Computed values

Q: What does DFT (PBEsol) give for MoTaTi in Imma (applied [100]–[001] shear of +5.4%)?
A: The calculated VBM–CBM gap is 0.0 eV.

Q: What does DFT (PBE) give for Ti3CN2 in P-3m1 (biaxially strained by +1% in the (11-20) plane)?
A: The lattice strain Δd/d_0 of the (11-20) planes is -0.555 %.